DFT results

Ni4Co4Mn [I4/mmm], (100) face, 3.7 Å slab by PET-OMat-S (machine-learned potential) => surface energy 2.43 J/m2
SnRhSr [P4/nmm], (100) face, 11.2 Å slab by DFT (r2SCAN) => surface energy 0.71 J/m2
Na2KP [Pmmn], (010) face, 16.0 Å slab by hybrid DFT (HSE06) => surface energy 0.31 J/m2
AlGa4In [C2/m], (010) face, 9.6 Å slab by DFT (r2SCAN) (remark: doubtful: it includes the strain energy of another functional's geometry) => surface energy 0.48 J/m2
In2AlBSb4 [Cm], (010) surface, 6.4 Å film by DFT (r2SCAN) => surface energy 0.44 J/m2
PdPt4Ru [P4/mmm], (110) face, 7.7 Å slab by hybrid DFT (HSE06) (remark: doubtful: it includes the strain energy of another functional's geometry) => surface energy 2.17 J/m2
AlIr2ZrCa [I-4m2], (100) face, 8.4 Å slab by DFT (PBEsol) => surface energy 1.51 J/m2
InCuBa3 [C2/m], (010) face, 8.6 Å slab by HSEsol (remark: doubtful: it includes the strain energy of another functional's geometry) => surface energy 0.34 J/m2
Mg2Sc2Ag3 [R-3m], (0001) surface, 14.2 Å film by SevenNet-0 (machine-learned potential) => surface energy 0.57 J/m2
Sc4AsTe3 [I4/mmm], (100) face, 8.5 Å slab by DFT (PBEsol) => surface energy 0.47 J/m2
Sr8Ca [I4/mmm], (001) surface, 5.9 Å film by BLYP => surface energy 0.40 J/m2
RuCs4O4 [C2/m], (010) face, 6.6 Å slab by DFT (r2SCAN) => surface energy 0.36 J/m2
Pb6S5Te [P2/m], (110) surface, 7.3 Å film by DFT (PBEsol) => surface energy 0.39 J/m2
In3SbTe2 (indium antimony telluride) [Immm], (100) face, 6.5 Å slab by SCAN+rVV10 (remark: doubtful: it includes the strain energy of another functional's geometry) => surface energy 0.56 J/m2
NaTaN2 [I-42d], (110) surface, 7.5 Å film by HISS (remark: doubtful: it includes the strain energy of another functional's geometry) => surface energy 2.07 J/m2
OsSc4Cl4 [C2/c], (001) face, 12.1 Å slab by DFT (PBEsol) => surface energy 1.27 J/m2
PtAuCuIn [I-4m2], (100) surface, 6.0 Å film by r2SCAN+SOC => surface energy 1.32 J/m2
Zr6C3O2 [C2/m], (110) face, 4.7 Å slab by hybrid DFT (HSE06) (remark: doubtful: it includes the strain energy of another functional's geometry) => surface energy 2.50 J/m2
Ni3PdCo [Cm], (010) face, 7.6 Å slab by EAM (force field) => surface energy 1.94 J/m2
MnZr4 [I4/m], (110) face, 11.0 Å slab by DFT (r2SCAN) => surface energy 1.51 J/m2
Hf2Se3 [C2/c], (010) face, 22.3 Å slab by DFT (PBEsol) => surface energy 0.72 J/m2
CuCo4 [R-3m], (10-11) face, 8.5 Å slab by DFT (r2SCAN) => surface energy 2.45 J/m2
Al4AsSb3 [P3m1], (11-20) surface, 4.3 Å film by DFT (r2SCAN) => surface energy 0.51 J/m2
hexagonal lanthanum(III) oxide [P-3m1], (10-11) face, 11.8 Å slab by DFT (PBEsol) => surface energy 1.24 J/m2
IrTi4Zr [C2/m], (010) face, 9.0 Å slab by PET-OMat-S (machine-learned potential) => surface energy 1.63 J/m2
Sn6AuNi [C2/m], (110) face, 9.9 Å slab by DFT (r2SCAN) => surface energy 0.59 J/m2
NbScGe [I4/mmm], (001) face, 14.8 Å slab by PET-MAD-S 1.6 (machine-learned potential) => surface energy 1.08 J/m2
AgAu2 [Cmcm], (100) face, 10.2 Å slab by OFR2 (remark: doubtful: it includes the strain energy of another functional's geometry) => surface energy 1.10 J/m2
TlKI2 [R-3m], (11-20) face, 7.4 Å slab by r2SCAN+SOC (remark: doubtful: it includes the strain energy of another functional's geometry) => surface energy 0.19 J/m2
face-centered cubic metallic silver, (311) face, 8.6 Å slab by hybrid DFT (HSE06) (remark: doubtful: it includes the strain energy of another functional's geometry) => surface energy 0.89 J/m2; vs experiment: Ag (Fm-3m): mean surface energy = 1.12 J/m² (at the melting point)
Na2KSb [Fm-3m], (110) face, 8.2 Å slab by LDA (VWN) (remark: doubtful: it includes the strain energy of another functional's geometry) => surface energy 0.46 J/m2
SnCd2GeAs4 [I-4], (100) face, 9.0 Å slab by PET-OMAD-S (machine-learned potential) => surface energy 0.58 J/m2